DFT results

| Compound | Space group | Case | Method | Formation enthalpy [eV per atom] |
|---|---|---|---|---|
| K2W4O13 | P-3 | - | r2SCAN meta-GGA | -2.4 |
| hexagonal CsGdO2 | P63/mmc, No. 194 | - | HSE06 hybrid DFT | -2.6 |
| Zr2MnAl3 | R-3m | - | r2SCAN meta-GGA | -0.5 |
| orthorhombic Al2BInO6 | Pnma, No. 62 | - | r2SCAN meta-GGA | -2.7 |
| orthorhombic InPb3Rh2 | Fmm2, No. 42 | - | r2SCAN meta-GGA | -0.2 |
| triclinic AgGe3O24P6Sr2 | P1, No. 1 | - | r2SCANh | -2.3 |
| hexagonal CMoN2Nb2 | P-6m2, No. 187 | - | r2SCAN meta-GGA | -0.9 |
| Ti16Ni31Pt16 | Pm | no spin | r2SCAN meta-GGA | -0.7 |
| La3Mg3HfNbO12 | Ia-3 | - | r2SCAN meta-GGA | -3.4 |
| YFe5Sn | P4/nmm | - | r2SCAN meta-GGA | -0.1 |
| monoclinic Ca6Ge5Ni | P21/m, No. 11 | - | DFT (PBEsol) | -0.6 |
| tetragonal As4CdMg3Zn2 | P42mc, No. 105 | - | r2SCAN meta-GGA | -0.5 |
| hexagonal C8Hf2InSbZr7 | P-6m2, No. 187 | - | r2SCAN meta-GGA | -0.9 |
| cubic copper germanide (Cu3Ge) | Pm-3m, No. 221 | - | r2SCAN meta-GGA | 0.0 |
| Ba2Pt2AgZn | P-4m2 | - | r2SCAN meta-GGA | -0.6 |
| hexagonal BrN3Sc4 | P63/mmc, No. 194 | - | r2SCAN meta-GGA | -1.9 |